1. amorphous ternary oxide containing gallium and zinc in a mole ratio of 2 to 1, Ga atom (bonded to 4 O; to 5 O without the defect; 2.16 Å from the defect) at an O vacancy (charge 0; the missing O was bonded to 3 Ga; nearest metals Ga at 1.4 Å, Ga at 2.2 Å, Ga at 2.8 Å, Zn at 3.3 Å and Ga at 3.3 Å): HSE06 on r2SCAN geometries (remark: such values missed their lab check; a learned potential made the glass) ⁷¹Ga C_Q 9.6 MHz
2. gaseous ScCl3(C2H4), name: trichloro(ethylene)scandium: binary-encounter-Bethe (BEB) theory on G0W0 levels//ωB97X-D3(BJ) (remark: not checked against measurements) peak total electron-impact ionisation cross-section 19.0 Å², position of the maximum in the electron ionisation cross-section 70 eV
3. 2H-MoTe2 (P63/mmc) substitutionally doped with silicon to 5.4×10²⁰ cm⁻³ (2.08% of the tellurium sites), bulk layered material, ordered neutral dopants, lattice constants fixed at pristine r2SCAN+rVV10 values, SOC neglected: TASK on r2SCAN+rVV10 geometries (remark: not checked against measurements) v/v_0 of the valence band, unfolded, at the energy one hole per dopant would reach 0.72, unfolded valence-band spectral weight retained at the filling level for one hole per dopant atom 76 %, share of the band on Si in the valence band at the level that one hole per dopant would reach 0.5 %, valence-band projection onto the replaced host atom prior to doping, at the Fermi level of one hole per dopant 0.6 %
4. the aqueous cleavage of the Si-O bond of Si(NH2)(OH)2-OSiH3 (a cluster model of silicon oxynitride) by H3PO4, 3 further explicit waters, etchant at 1 mol/L, an alternative to the lowest path found, associative path: r2SCAN-D4/SMD//B3LYP-D4 (remark: this method missed its lab check; rough, as a constrained structure stands in for a saddle) ΔG‡(25 °C, largest rise from reactants or any earlier minimum) 59.6 kJ/mol